DFT results

* MgPb4S5 in R-3m: r2SCAN E_f -0.83 eV atom⁻¹
* Nb8Ru3Cu5 in P4mm: HSE06 E_f -0.04 eV atom⁻¹
* ordered Ga0.5Al0.5Sb0.625As0.375 in P3m1, #156: PET-OMat-S (machine-learned potential) E_f -0.21 eV atom⁻¹
* Sn2Au3Ni6Pd in P-3m1, #164: rMS-RPBEl (remark: doubtful: it includes the strain energy of another functional's geometry) E_f -0.09 eV atom⁻¹
* HfScIr2 in P42/mmc: MACE-MPA-0 (machine-learned potential) E_f -0.99 eV atom⁻¹
* Zn3Cu2SnO6 in P31m, #157: LDA (remark: doubtful: it includes the strain energy of another functional's geometry) E_f -1.33 eV atom⁻¹
* PtIrRh6 in P4/mmm, #123: HSE06 (remark: doubtful: it includes the strain energy of another functional's geometry) E_f -0.03 eV atom⁻¹
* Sr2MgCd3 in Cm: HSE06 E_f -0.28 eV atom⁻¹
* Ba2PBr in R-3m, #166: AM05 (remark: doubtful: it includes the strain energy of another functional's geometry) E_f -1.58 eV atom⁻¹
* ordered Ta0.6Nb0.4C in Immm, #71: r2SCAN E_f -0.73 eV atom⁻¹
* Sn2Mg2CsAs3 in Pmmm, #47: r2SCAN E_f -0.36 eV atom⁻¹
* ZnCoBa2O2S2 in P3m1, #156: PBEsol E_f -1.64 eV atom⁻¹
* LaYNa2O4 in P2/m, #10: optB88-vdW (remark: doubtful: it includes the strain energy of another functional's geometry) E_f -3.02 eV atom⁻¹
* Al4NiCo3 in Im-3m, #229: MACE-MPA-0 (machine-learned potential) E_f -0.61 eV atom⁻¹
* Sn2Ge6Se6TeS in Imm2: PET-OMat-S (machine-learned potential) E_f -0.24 eV atom⁻¹
* Zn3PbTe4 in R3m, #160: HSE06 E_f -0.49 eV atom⁻¹
* TbSF in P4/nmm: PBEsol E_f -3.01 eV atom⁻¹
* Sn2Ge3STe4 in C2/m: rMS-RPBEl (remark: doubtful: it includes the strain energy of another functional's geometry) E_f -0.11 eV atom⁻¹
* Pt2PdMg4 in R-3m, #166: WC (remark: doubtful: it includes the strain energy of another functional's geometry) E_f -0.71 eV atom⁻¹
* HfCs2ClBr5 in I4mm, #107: PBEsol E_f -1.89 eV atom⁻¹
* CrFe in Pmma: PBEsol E_f 0.11 eV atom⁻¹
* Ti2ZrS3Se3 in Cm, #8: rev-vdW-DF2 E_f -1.36 eV atom⁻¹
* PbGaZr4C2 in P-6m2, #187: SevenNet-l3i5 (machine-learned potential) E_f -0.72 eV atom⁻¹
* Nb2BaAg2O7 in I4/mmm, #139: TPSS (remark: doubtful: it includes the strain energy of another functional's geometry) E_f -2.00 eV atom⁻¹
* In6C3N2 in R-3m, #166: HSE06 E_f 0.69 eV atom⁻¹
* CaCuAs in P-6m2: RPA@r2SCAN (remark: doubtful: it includes the strain energy of another functional's geometry) E_f -0.84 eV atom⁻¹
* CoGd6Te2 in P-62m, #189: MACE-MPA-0 (machine-learned potential) E_f -0.68 eV atom⁻¹
* RhCo2Fe in I-4m2, #119: RPA@PBEsol (remark: doubtful: it includes the strain energy of another functional's geometry) E_f 0.04 eV atom⁻¹
* PuRhGa in P-62m: PBEsol (remark: not the ground state) E_f -0.72 eV atom⁻¹
* Ga2S2Te in Immm, #71: WC E_f -0.36 eV atom⁻¹
* LaYO2Te in I4mm: r2SCAN+rVV10 E_f -3.31 eV atom⁻¹
* SrIrRhO6 in P-31m: PBEsol E_f -1.32 eV atom⁻¹